Simulation summary

According to r²SCAN, the tetragonal Mg3Ag7Hg2(112) surface (P4/mmm) has a work function of 4.1 eV.